Computed values

compound  space group  case  functional  remark  result
amorphous GaZnO_x (Ga/Zn = 2/1)  -  Ga atom (with a share of the trapped electrons; neighbours O at 1.84, 1.89 and 2.01 Å; nearest metal Ga at 2.42 Å; 2.49 Å from the defect) at an O vacancy holding one H (charge -1; as H on metal; the missing O was bonded to 3 Ga; nearest metals Ga at 1.8 Å, Ga at 2.4 Å, Ga at 2.5 Å, Ga at 2.6 Å and Zn at 3.0 Å)  LAK on r²SCAN geometries  such values missed their lab check; a learned potential made the glass; metals trap two of the electrons, and in HSE06 such forms are almost never as stable as charge +1  ⁷¹Ga C_Q -32.6 MHz; electric field gradient asymmetry parameter 0.62
NH2NH adsorbed on the Ru(0001) surface with 1.9 preadsorbed EtCp ligands per nm²  -  1.59 nm² cell  optB88-vdW//rev-vdW-DF2  the same calculation in rev-vdW-DF2 missed its lab check on clean surfaces  formation energy (reference species: NH3(g), H2(g)) 0.46 eV
gas-phase dissociative ionization e⁻ + SiF2(NHtBu) → SiF2⁺ + NHtBu + 2 e⁻  -  -  ωB97M-V//ωB97X-D3(BJ)  not checked against measurements  0 K thermochemical limit for the reaction 12.95 eV
LaRhSn  P-62m  r2SCAN structure  PBEsol  -  product of bulk resistivity and electron mean free path for current along a, with constant mean free path 22.2 ×10⁻¹⁶ Ω m²; product of bulk resistivity and electron mean free path for current along c, with constant mean free path 18.3 ×10⁻¹⁶ Ω m²; ρλ (constant λ, from direction-averaged σ) 20.7 ×10⁻¹⁶ Ω m²
gadolinium-doped wurtzite GaN (8.33% of cation sites)  -  (0001) film at +1% biaxial strain, one quasi-random Ga44Gd4N48 cell  LDA  the same calculation in HSE06 missed its lab check; 4f levels left out  theoretical energy band gap (counting any defect levels) 1.96 eV
amorphous In-Ga-Zn oxide (In:Ga:Zn = 2:2:1)  -  O atom (bonded to 3 In; 3.31 Å from the defect) at interstitial H (charge -1; as a hydroxyl; nearest metals In at 2.6 Å, In at 2.8 Å, In at 2.9 Å, Ga at 3.0 Å and In at 3.1 Å)  LAK on r²SCAN geometries  such values missed their lab check; a learned potential made the glass; the structure isn't a minimum in HSE06; metals trap two of the electrons, and in HSE06 such forms are almost never as stable as charge +1; includes a lasting rearrangement of the glass  ¹⁷O quadrupole coupling constant (C_Q) 6.32 MHz
an antiparallel bilayer of MoS2 in AbA CbC stacking  -  sites lettered from the bottom, anions in capitals  r²SCAN+rVV10  not checked against measurements  ΔE_tot w.r.t. AbA BaB stacking 15.14 meV per unit cell
SiCl4* dissociation into SiCl3* and Cl* on the Si-terminated (112) surface of tetragonal MoSi2 with 12.1 preadsorbed O atoms per nm²  -  1.24 nm² cell  rev-vdW-DF2  this method missed its lab check on clean surfaces' barriers; the surface itself rearranges; the layer rearranges into a lower form than its reference; the layer has a lower arrangement that the search missed; may include a further rebuilding of the surface  reverse Ea relative to isolated adsorbed products 1.77 eV
t-HfO2  -  interstitial fluorine  r²SCAN with HSE06 band edges  a lower state may be missing; a charge may not be stable; a further charge may be stable  highest stable charge state 3 e
bcc Mo(110) capped with a thin melt-quenched TaN layer  -  layer of 45 atoms per nm², mean of 2 samples, 112 Å² surface cell  r²SCAN + Boltzmann transport  this method missed its lab check; a learned potential made the layer  diffusivity of surface scattering, 1 - p (0 if perfectly specular) 0.745; ⟨Δρ·d⟩ per surface, average over current directions, thick film 7.85 μΩ cm nm; resistivity increase due to surface scattering times film thickness, per surface, for thick films carrying current along [001] 9.06 μΩ cm nm; resistivity increase due to surface scattering times film thickness, per surface, for thick films carrying current along [1-10] 6.63 μΩ cm nm
NH/TiN(111) (1 ML, adsorbed at the next-layer N sites)  -  aniline adsorbed, 0.93 nm² cell  transition-state theory on rev-vdW-DF2//r²SCAN+rVV10  not checked against measurements  activation energy of non-dissociative desorption at 250 °C (Arrhenius) 0.39 eV; common logarithm of k_des in s⁻¹ for the molecularly adsorbed species leaving intact at 150 °C 11.8; common logarithm of k_des in s⁻¹ for the molecularly adsorbed species leaving intact at 250 °C 12.7
isolated neutral Li–Al diatomic system  -  lowest electronic state found, the interaction energy over the bare nuclei's repulsion  scalar-relativistic r²SCAN  not checked against measurements  V(r)/[Z₁Z₂e²/(4πε₀r)] at a separation of 0.6 Å 0.0946; V(r)/[Z₁Z₂e²/(4πε₀r)] at a separation of 0.7 Å 0.0671; V(r)/[Z₁Z₂e²/(4πε₀r)] at a separation of 0.8 Å 0.0486; V(r)/[Z₁Z₂e²/(4πε₀r)] at a separation of 0.9 Å 0.0363; V(r)/[Z₁Z₂e²/(4πε₀r)] at a separation of 1 Å 0.0280; V(r)/[Z₁Z₂e²/(4πε₀r)] at a separation of 1.1 Å 0.0221
unsupported 6-cation-layer ZrO2 (100) slab cleaved from the monoclinic P21/c phase  -  with 1 × (3 O replaced by 2 N) on each face per 28 Å² cell  one-shot HSE06 on r²SCAN+rVV10 orbitals and geometries  not checked against measurements; the k-mesh can miss a band edge  mean electron affinity χ of the two faces, referenced to the bulk conduction band minimum 1.34 eV
a-InGaZnO4 (cooling rate 270 K/ps)  -  O atom (bonded to 2 In and 1 Ga; 3.72 Å from the defect) at an O vacancy holding one H (charge +1; as H on metal; the missing O was bonded to 1 In, 1 Ga and 1 Zn; nearest metals Ga at 2.0 Å, In at 2.1 Å, Zn at 2.7 Å, In at 3.1 Å and Ga at 3.4 Å)  HSE06 on r²SCAN geometries  such values missed their lab check; a learned potential made the glass  ¹⁷O quadrupole coupling constant (C_Q) 5.59 MHz
gas-phase reaction AlI3 → AlI2 + I  -  -  PBE0-D3(BJ)  not checked against measurements  DH_298 (bond dissociation enthalpy) 313.1 kJ/mol; entropy of reaction at 298 K and 1 bar 141 J/(mol K)
tetragonal AlPt5P  P4/mmm, no. 123  r2SCAN structure  LAK  -  vF (Fermi-surface average) 7.57 ×10⁵ m/s
gas-phase reaction CF3CHO → CF3 + HCO  -  -  a collision-limit estimate on PBE0-D3(BJ) with Lindemann falloff  not checked against measurements  log10 of an upper bound on the rate constant in s⁻¹ at 300 °C, in 100 Pa of N2 -12.6
a-In–Ga–Zn–O with cation ratio In:Ga:Zn = 2:1:2  -  O atom (bonded to 2 Ga and 1 Zn; 3.62 Å from the defect) at interstitial H (charge -1; as a hydroxyl; nearest metals Zn at 2.3 Å, Ga at 2.5 Å, Ga at 2.5 Å, Zn at 2.6 Å and Zn at 2.8 Å)  LAK on r²SCAN geometries  such values missed their lab check; a learned potential made the glass; metals trap two of the electrons, and in HSE06 such forms are almost never as stable as charge +1  ¹⁷O quadrupole coupling constant (C_Q) 5.13 MHz
α-MoO3(010) (initially bare) at a coverage of 1.5 HF/nm²  -  reaction HF(g) → HF(surface, split or whole), 1.29 nm² cell  RPBE//r²SCAN+rVV10  not checked against measurements; the slab may be too thin  average reaction energy from zero to this coverage -0.01 eV; interval-averaged reaction energy (coverage from 0.8/nm² to the current coverage) -0.15 eV
Zn/Zr co-substituted GaN in the layered hexagonal phase, kept flat, with cation-site fractions of 12.5% and 12.5%, respectively  -  stress-free, one quasi-random Ga36Zn6Zr6N48 cell  r²SCAN+rVV10  -  effective coordination number of nitrogen 3.6; mean interatomic distance from N to its bonded neighbors 1.975 angstrom
gas-phase dissociation ZrCl4(OMe2)⁻ → ZrCl3(OMe2)⁻ + Cl  -  -  ωB97M-V//ωB97X-D3(BJ)  not checked against measurements; a ground state's spin is unsure; spin-contaminated  ΔE of dissociation at 0 K 5.27 eV
lutetium-doped ZrO2 in the polar Pca2_1 phase, Lu on 6.25% of cation sites with compensating V_O on 1.56% of O sites  -  (001) film at -2% biaxial strain, one quasi-random Zr30Lu2O63 cell, single domain, axis 1 the long one and 3 along the polarization as counted from fluorite  PBEsol  not checked against measurements  elastic constant C44 78 GPa; elastic constant C55 84 GPa; elastic constant C66 123 GPa
Ir  Fm-3m  free-standing 1.16 nm thick (100) film, 6 atomic layers, with 6.7 F atoms/nm² adsorbed in an ordered layer on the top face  PBEsol on rescaled r²SCAN geometries  -  Fermi-level DOS normalized per conductor atom 0.911 states/(eV atom)
NH3-induced B–O bond rupture in aqueous solution for the borosilicate glass model B(OH)2-OSi(OH)3  -  3 further explicit waters, etchant at 1 mol/L, associative path  B3LYP-D4/C-PCM  this method missed its lab check  Gibbs free energy increase at 25 °C between the two points that define the ωB97M-V barrier 80.4 kJ/mol